Simulation summary

Crystal & Case & Theory & Remark & Result \\
\hline
Mg-doped rock-salt BaO (1 Mg replacing Ba in 16 formula units) & SG R3m, σ$_{ij}$ = 0, pseudocubic a ≤ b ≤ c & DFT-PBEsol & not checked against measurements & lattice constant a 5.464 Å; lattice constant b 5.464 Å; lattice constant c 5.464 Å; volume per formula unit 40.77 Å³; largest deviation of a cell angle from 90° 0.3 degrees \\
Mg/Mo co-doped zinc-blende GaN (12.5% Mg and 4.17% Mo, as fractions of cation sites) & 0 GPa, Ga$_{40}$Mg$_6$Mo$_2$N$_{48}$ quasirandom supercell, single configuration & DFT (LDA) & not checked against measurements & lattice constant a 4.496 Å \\
(Li, V) co-doped layered hexagonal AlN with 12.5% Li and 12.5% V on the cation sites, layers held flat & 0 GPa, Al$_{36}$Li$_6$V$_6$N$_{48}$ quasirandom supercell, single configuration & DFT (LDA) & not checked against measurements & lattice constant a 3.289 Å; lattice constant c 4.117 Å \\
(Sr, Si) co-doped layered hexagonal GaN with 8.33% Sr and 8.33% Si on the cation sites, layers held flat & 0 GPa, Ga$_{40}$Sr$_4$Si$_4$N$_{48}$ quasirandom supercell, single configuration & DFT (LDA) & not checked against measurements & lattice constant a 3.364 Å; lattice constant c 4.586 Å \\
rutile-structured TiO$_2$ with 2 yttrium substituted for titanium and 1 missing oxygen atom per 8 formula units & lowest arrangement found, (110) film clamped to the lattice of SnO2, space group Imm2, the ideal rutile cell's axes a ≤ b & DFT (LDA) & not checked against measurements; for one orientation of the dopants; the film keeps a shear from its dopants' order & lattice constant a 4.675 Å; lattice constant b 4.675 Å; lattice constant c 3.197 Å \\
rocksalt-structured AlN with 25% of its cation sites taken by Zn and 8.33% by Mo & 0 GPa, Al$_{32}$Zn$_{12}$Mo$_4$N$_{48}$ quasirandom supercell, single configuration & DFT-PBEsol & not checked against measurements & lattice constant a 4.150 Å \\
h-BN-like Zn$_{0.67}$Mg$_{0.33}$O with 12.5% In and 6.25% compensating vacancies on the cation sublattice, constrained to be planar & 0 GPa, Zn$_{23}$Mg$_{16}$In$_6$O$_{48}$ quasirandom supercell, single configuration & DFT-PBEsol & not checked against measurements & lattice constant a 3.497 Å; lattice constant c 4.395 Å \\
vacancy-compensated Ga-doped rocksalt Zn$_{0.67}$Mg$_{0.33}$O (Ga on 4.17% and vacancies on 2.08% of all cation sites) & 0 GPa, Zn$_{29}$Mg$_{16}$Ga$_2$O$_{48}$ quasirandom supercell, single configuration & DFT-r2SCAN & not checked against measurements & lattice constant a 4.242 Å \\
wz-GaN:Be,Ge with 12.5% Be and 12.5% Ge as percentages of all cation sites & 0 GPa, Ga$_{36}$Be$_6$Ge$_6$N$_{48}$ quasirandom supercell, single configuration & DFT-PBEsol & not checked against measurements & lattice constant a 3.134 Å; lattice constant c 5.106 Å \\
layered hexagonal (held flat) Al0.75Sc0.25N with Si on 6.25% of the cation sites and compensating vacancies on 2.08% of the cation sites & clamped to the wurtzite phase's (0001) plane at -2% biaxial strain, one quasi-random Al32Sc12Si3N48 cell & DFT-r2SCAN & not checked against measurements & lattice constant a 3.151 Å; lattice constant c 4.654 Å \\
wurtzite ZnO doped with 16.7% Co on the cation sites & 0 GPa, Zn$_{40}$Co$_8$O$_{48}$ quasirandom supercell, single configuration & DFT-PBEsol & not checked against measurements & lattice constant a 3.223 Å; lattice constant c 5.211 Å \\
(B, Ta) co-doped rutile TiO$_2$ with 1 B and 1 Ta on Ti sites in 16 formula units & space group P1, lowest-energy configuration sampled, fully relaxed at zero pressure, a ≤ b in the parent rutile frame & DFT-PBEsol & not checked against measurements; the rutile cell can't hold a distortion that may lower it & lattice constant a 4.597 Å; lattice constant b 4.638 Å; lattice constant c 2.935 Å; volume per formula unit 31.29 Å³; largest deviation of a cell angle from 90° 0.3 degrees \\
rocksalt-structured GaN with 12.5% of its cation sites taken by Mg and 12.5% by Sn & 0 GPa, Ga$_{36}$Mg$_6$Sn$_6$N$_{48}$ quasirandom supercell, single configuration & DFT-PBEsol & not checked against measurements & lattice constant a 4.290 Å \\
ZnO in the NaCl (B1) structure containing 8.33% cobalt on the metal sites & 0 GPa, Zn$_{44}$Co$_4$O$_{48}$ quasirandom supercell, single configuration & DFT (LDA) & not checked against measurements & lattice constant a 4.206 Å \\
(Zn, Ta) co-doped rutile TiO$_2$ with 4 Zn and 8 Ta on Ti sites in 12 formula units & lowest-energy configuration found, zero stress, space group P42/mnm, axes of the ideal rutile cell with a ≤ b & DFT (LDA) & not checked against measurements & lattice constant a 4.701 Å; lattice constant b 4.701 Å; lattice constant c 3.032 Å; volume per formula unit 33.51 Å³ \\
(Mg, Si) co-doped layered hexagonal AlN with 8.33% Mg and 8.33% Si on the cation sites, layers held flat & ε$_{xx}$ = ε$_{yy}$ = +2% referred to the wurtzite phase's (0001) plane, one SQS realization, Al$_{40}$Mg$_4$Si$_4$N$_{48}$ & r²SCAN+rVV10 & not checked against measurements & lattice constant a 3.171 Å; lattice constant c 4.297 Å \\
perovskite-type CaTiO$_3$/CaZrO$_3$ superlattice with (001) interfaces & 1:1 cation-layer sequence, relaxed to zero stress, P21, a$_{pc}$ ≤ b$_{pc}$ & DFT-PBEsol & not checked against measurements & lattice constant a 3.904 Å; lattice constant b 3.914 Å; lattice constant c 3.898 Å; volume per formula unit 59.53 Å³; mean bond angle at the anions that join octahedra 148.6 degrees; largest deviation of a cell angle from 90° 1.7 degrees \\
perovskite BaTiO$_3$ with 2 Er substituting for Ti and 1 O vacancy per 8 formula units & lowest-energy config. found, stress = 0, SG P1, pseudocubic a ≤ b ≤ c & DFT-PBEsol & not checked against measurements & lattice constant a 4.072 Å; lattice constant b 4.075 Å; lattice constant c 4.101 Å; volume per formula unit 68.06 Å³; mean bond angle at the anions that join octahedra 170.1 degrees; largest deviation of a cell angle from 90° 0.2 degrees \\
polar orthorhombic (Pca21) ZrO2 with Y on 6.25% of the cation sites and H on 3.12% of the anion sites & stress-free, one quasi-random Zr30Y2O62H2 cell & DFT-PBEsol & not checked against measurements & lattice constant a 5.262 Å; lattice constant b 5.063 Å; lattice constant c 5.091 Å \\
(Zn, Hf) co-doped layered hexagonal AlN with 16.7% Zn and 16.7% Hf on the cation sites, layers held flat & ε$_{xx}$ = ε$_{yy}$ = +1% referred to the wurtzite phase's (0001) plane, one SQS realization, Al$_{32}$Zn$_8$Hf$_8$N$_{48}$ & DFT-r2SCAN & not checked against measurements & lattice constant a 3.251 Å; lattice constant c 4.570 Å \\
rocksalt-structured AlN with 4.17% of its cation sites taken by Be and 4.17% by Ge & 0 GPa, Al$_{44}$Be$_2$Ge$_2$N$_{48}$ quasirandom supercell, single configuration & r²SCAN+rVV10 & not checked against measurements & lattice constant a 4.035 Å \\
layered hexagonal (held flat) AlN with Ga on 16.7% of the cation sites and Y on 16.7% of the cation sites & stress-free, one quasi-random Al32Ga8Y8N48 cell & r²SCAN+rVV10 & not checked against measurements & lattice constant a 3.408 Å; lattice constant c 4.427 Å \\
Ca/Si co-doped zinc-blende Al$_{0.67}$Sc$_{0.33}$N (2.08% Ca and 2.08% Si, as fractions of cation sites) & 0 GPa, Al$_{30}$Sc$_{16}$SiCaN$_{48}$ quasirandom supercell, single configuration & r²SCAN+rVV10 & not checked against measurements & lattice constant a 4.543 Å \\
layered hexagonal (held flat) ZnO with Ca on 8.33% of the cation sites & clamped to the wurtzite phase's (0001) plane at +3% biaxial strain, one quasi-random Zn44Ca4O48 cell & DFT-PBEsol & not checked against measurements & lattice constant a 3.370 Å; lattice constant c 4.668 Å \\
carbon-doped polar orthorhombic HfO$_2$ (space group Pca2_1), C on 1.56% of anion sites, compensating V_O on 1.56% of O sites & no applied stress or strain, modeled with a Hf$_{32}$CO$_{62}$ cell & DFT-r2SCAN & not checked against measurements & lattice constant a 5.227 Å; lattice constant b 5.049 Å; lattice constant c 5.079 Å \\
V/N co-substituted polar orthorhombic ZrO$_2$, V at 3.12% of the cation sublattice and N at 1.56% of the anion sublattice & 0 GPa, Zr$_{31}$VO$_{63}$N quasirandom supercell, single configuration & DFT-HSE06 & not checked against measurements & lattice constant a 5.280 Å; lattice constant b 5.049 Å; lattice constant c 5.079 Å \\
Mg-doped rock-salt BaO (2 Mg replacing Ba in 16 formula units) & a single stress-free quasirandom cell with Cm symmetry, pseudocubic lattice constants a ≤ b ≤ c & r²SCAN+rVV10 & not checked against measurements & lattice constant a 5.451 Å; lattice constant b 5.451 Å; lattice constant c 5.476 Å; volume per formula unit 40.66 Å³; largest deviation of a cell angle from 90° 1.0 degrees \\
Mg- and W-codoped o-Hf$_{0.5}$Zr$_{0.5}$O$_2$ (Pca2₁), Mg at 6.25% and W at 6.25% of the cation sublattice & 0 GPa, Hf$_{14}$Zr$_{14}$Mg$_2$W$_2$O$_{64}$ quasirandom supercell, single configuration & r²SCAN+rVV10 & not checked against measurements & lattice constant a 5.241 Å; lattice constant b 5.015 Å; lattice constant c 5.050 Å \\
Hf$_{0.75}$Zr$_{0.25}$O$_2$:Sc (Pca2₁, 12.5% cation-site substitution, 3.12% of O sites vacant for charge balance) & 0 GPa, Hf$_{21}$Zr$_7$Sc$_4$O$_{62}$ quasirandom supercell, single configuration & DFT-HSE06 & not checked against measurements & lattice constant a 5.222 Å; lattice constant b 5.043 Å; lattice constant c 5.085 Å \\
vacancy-compensated Sn-doped rocksalt ZnO (Sn on 2.08% and vacancies on 2.08% of all cation sites) & 0 GPa, Zn$_{46}$SnO$_{48}$ quasirandom supercell, single configuration & r²SCAN+rVV10 & not checked against measurements & lattice constant a 4.261 Å \\
rock salt AlN with Li on 16.7% of the cation sites and P on 16.7% of the cation sites & stress-free, one quasi-random Al32Li8P8N48 cell & DFT-r2SCAN & not checked against measurements & lattice constant a 4.076 Å \\
layered hexagonal (held flat) AlN with Mg on 8.33% of the cation sites and Ti on 8.33% of the cation sites & clamped to the wurtzite phase's (0001) plane at +2% biaxial strain, one quasi-random Al40Mg4Ti4N48 cell & DFT-r2SCAN & not checked against measurements & lattice constant a 3.214 Å; lattice constant c 4.320 Å \\